First-principles data

crystal; symmetry; case; method; remark; result
scandium and niobium co-doped tetragonal-phase ZrO2 (P42/nmc), at 6.25% and 6.25% of cation sites, respectively; -; zero stress, one Zr28Sc2Nb2O64 special quasirandom structure (SQS); DFT-LDA; not checked against measurements; calculated band-gap energy (counting any defect levels) 3.3 eV
Ca:ZrO2, tetragonal P42/nmc, 3.12% cation-site substitution with 1.56% compensating and 3.12% additional uncompensated O-site vacancies; -; zero stress, one Zr31CaO61 special quasirandom structure (SQS); DFT-LDA; not checked against measurements; "pseudocubic lattice parameter, shortest axis 5.035 Å; second-longest pseudocubic lattice parameter 5.036 Å; long-axis lattice parameter of the pseudocubic cell 5.097 Å"
B_S defect in a free-standing 2H-WS2 monolayer; -; -; HSE; such values missed their lab check; "(+/0) donor level above the valence band -0.12 eV; (+/0) donor level below the conduction band 2.48 eV; vacuum-aligned ε(+1/0) -6.23 eV; (0/-) acceptor level above the valence band 0.85 eV; (0/-) acceptor level below the conduction band 1.51 eV; vacuum-aligned ε(0/-1) -5.26 eV"
gaseous CF3C≡CH; -; name: 3,3,3-trifluoropropyne; CCSD(T)//ωB97X-D3(BJ); "not checked against measurements; the ion is at best metastable"; VDE of the anion 1.05 eV
exit-channel complex of the gas-phase MoO2Cl2 + AlI3 → MoO2ClI + AlClI2 ligand exchange; -; singlet state; PBE0-D3(BJ)//ωB97X-D3(BJ); not checked against measurements; relative enthalpy at 298 K (vs. separated reactants) -100.6 kJ/mol
Mo; Im-3m, cubic; substrate-free layer, 0.67 nm thick, parallel to the (110) plane, thickness: 3 atomic layers, top-side adsorbate: ordered N at 7.1 atoms/nm², temperature: 300 K, transport direction: [001]; PBEsol on rescaled r2SCAN geometries; not checked against measurements; "Sharvin conductance per width G_Sh/W at a Fermi-level offset of -0.2 eV 8.90 G₀/nm; Sharvin conductance per width G_Sh/W at a Fermi-level offset of -0.1 eV 8.43 G₀/nm; Sharvin conductance per width G_Sh/W at a Fermi-level offset of +0.1 eV 8.29 G₀/nm; Sharvin conductance per width G_Sh/W at a Fermi-level offset of +0.2 eV 8.37 G₀/nm"
structure with 4 atomic layers of rocksalt TaN (001) sandwiched between hcp ruthenium (0001) leads; -; films in order from the bottom, supercell of 15/10/15 surface cells, strained ≤ 1.8% to match, close-packed rows of each film at 4° then 4° to those of the film below; RPBE; "the same calculation in r2SCAN missed its lab check; an idealized interface"; W_ad between the TaN and the upper Ru 2.96 J/m^2
single Co adatom on the Cu_0.75Si_0.25 top layer of Cu(111); -; -; GGA-PBEsol; "the same calculation in r2SCAN+rVV10 missed its lab check on metal adatoms; the added element's arrangement is assumed"; E_ad, free-atom reference (negative for exothermic adsorption) -3.754 eV
clean Si(001)-(2×1) terraces separated by rebonded SB steps; -; reaction Si2H6(g) → Si2H5* + H* (dissociative adsorption) at the two atoms of the upper terrace's last dimer (bare Si and bare Si), 4.73 nm² supercell; transition-state theory on r2SCAN+rVV10; "this method missed its lab check on barriers; the steps were kept buckled, though a level form with spins is lower in some methods"; "log10 of the rate in s⁻¹ per unoccupied site for gas-phase reactant at 1 Torr crossing the barrier at 400 °C 3.2; log10 of the rate in s⁻¹ per unoccupied site for gas-phase reactant at 1 Torr crossing the barrier at 600 °C 2.8; log10 of the rate in s⁻¹ per unoccupied site for gas-phase reactant at 1 Torr crossing the barrier at 800 °C 2.7; log10 of the rate in s⁻¹ per unoccupied site for gas-phase reactant at 1 Torr crossing the barrier at 1000 °C 2.6; log10 of the surface reaction rate constant in s⁻¹, starting from the adsorbed state, at 400 °C 9.2; log10 of the surface reaction rate constant in s⁻¹, starting from the adsorbed state, at 600 °C 9.8"
gas-phase ion-pair process e⁻ + W(PF3)3 → W(PF3)2⁺ + PF3⁻ + e⁻; -; -; PBE0-D3(BJ)//ωB97X-D3(BJ); "not checked against measurements; a ground state's spin is unsure"; thermochemical threshold at 0 K 10.27 eV
pre-reaction complex of the gas-phase protolysis Ga(C2H5)3 + CH3OH → Ga(C2H5)2(CH3O) + C2H6; -; singlet state; ωB97X-D3(BJ); -; "d(H–C) for the bond formed by the reaction 3.10 Å; H-C MBO (bond formed on reaction) 0.00"
α-quartz SiO2; P3221, trigonal; germanium substitutional on silicon paired with the oxygen vacancy (Ge_Si–V_O), charge -1, spin 1/2, about C1 symmetry, nucleus: O with 2 Si at 1.60 to 1.65 Å, 3.67 Å from the atom with the most spin; DD-PBE0 on HSE06 geometries; a lower, rearranged state exists; "¹⁷O isotropic hyperfine coupling constant -34.7 MHz; anisotropic part b of the ¹⁷O hyperfine interaction (A∥ = a_iso + 2b) -3.73 MHz; e²qQ/h for ¹⁷O -5.34 MHz; Voronoi spin population of the atom 0.023 electrons"
CH3CH(C)NCHCNC(CH2)CH2 adsorbed on the Ni (111) facet; -; -; rev-vdW-DF2; this method missed its lab check; formation energy E_f with respect to gaseous CH4, NH3 and H2 8.77 eV
dissociative ionization of gaseous IrO2Cl into IrO2 + Cl⁺ + 2 e⁻ by electron impact; -; -; ωB97M-V//ωB97X-D3(BJ); not checked against measurements; thermochemical threshold at 0 K 16.31 eV
wurtzite GaN with Li on 8.33% of the cation sites and Hf on 16.7% of the cation sites; -; stress-free, one quasi-random Ga36Hf8Li4N48 cell; r2SCAN+rVV10; -; "density 6.745 g/cm³; effective polar phonon frequency (⊥ c) 526 1/cm; effective frequency of polar phonons polarized along c 479 1/cm"
beta-LiPb; -; r2SCAN-optimized geometry; r²SCAN; the lattice has imaginary phonons at 295 K in one or more functionals; mean Fermi velocity v_F 15.6 ×10⁵ m/s
MgAl2O4 spinel; Fd-3m, cubic; gallium substitutional on aluminum (Ga_Al); r²SCAN; this charge state isn't settled; "d_NN(Ga–O) at q = +1 1.88 Å; off-center distance of the Ga dopant, charge state +1 0.19 Å"
NaTl-type LiZn; Fd-3m; (001) top surface, current along [110], single crystal with fully diffuse surfaces; r2SCAN + a Boltzmann size-effect model; "not checked against measurements; its bulk resistivity comes from a calculation that missed its lab check"; "thin-film resistivity at 295 K and 5 nm thickness 15.8 μΩ·cm; thin-film resistivity at 295 K and 10 nm thickness 11.7 μΩ·cm; thin-film resistivity at 295 K and 20 nm thickness 9.40 μΩ·cm"
dicobalt hexacarbonyl tert-butylacetylene adsorbed on bare Ru(0001); -; adsorbed as the whole molecule, 0.63 per square nanometre; r2SCAN+rVV10; "this method missed its lab check; partly dissociated, with a bond stretched by over 18%"; adsorption energy, defined as E(adsorbate/surface) − E(surface) − E(free adsorbate) -7.29 eV
ordered Ge0.25Si0.75; P-4m2, no. 115; substitutional Er on the Ge site, atomically ordered alloy, each species in equilibrium with its pure elemental phase; r2SCAN with HSE06 band edges; "not converged with the cell's size; the guest's 4f shell is frozen; not checked against measurements"; "formation energy ΔE_f with the Fermi level at the center of the bandgap 2.37 eV; q minimizing the formation energy E_f(q) at E_F = E_g/2 above the VBM -1 e"
monoclinic ZrO2; -; oxygen vacancy (V_O), 3-coordinate O site, mean O–Zr bond length 2.09 Å, spin-only moments 0 μB (charge +2) and 1 μB (charge +1); r2SCAN + one-dimensional multiphonon theory with HSE06 coupling; "from an extrapolated curve; near or past the s-wave limit, so it only shows fast capture; such values missed their lab check badly, and real capture can be far faster"; direct MPE electron capture cross section at 300 K (initial charge +2) 5e-14 cm²
SiHI adsorbed on the Si-terminated C54 TiSi2(111) surface; -; -; optB88-vdW//rev-vdW-DF2; the same calculation in rev-vdW-DF2 missed its lab check; formation energy E_f with respect to gaseous SiH4, HI and H2 -1.34 eV
the gas-phase reaction P(iBu)Cl2 → PCl2 + iBu; -; -; ωB97M-V//PBE0-D3(BJ); -; "BDE at 298 K 292.3 kJ/mol; ΔG_rxn at 298 K and 1 bar 235 kJ/mol; ΔG_rxn at 500 K and 1 bar 195 kJ/mol; ΔG_rxn at 700 K and 1 bar 154 kJ/mol"
amorphous multicomponent oxide with In, Ga and Zn cations in a mole ratio of 4:1:1; -; "O atom (neighbours Zn at 1.93 Å (which has 4 O), In at 2.11 Å (5 O), In at 2.14 Å (5 O); H at 2.25 Å; 2.25 Å from the defect) at interstitial H (charge 0; as H on metal; nearest metals Zn at 1.7 Å, In at 2.5 Å, In at 2.7 Å, Zn at 2.9 Å and In at 3.1 Å)"; LAK on r2SCAN geometries; "a learned potential made the glass; the structure isn't a minimum in HSE06; this form is never the stable one in HSE06"; "l = 0 component of the spin population in the atom's PAW augmentation sphere 0.007 electrons; α minus β p-electron population in the atom's PAW sphere 0.171 electrons"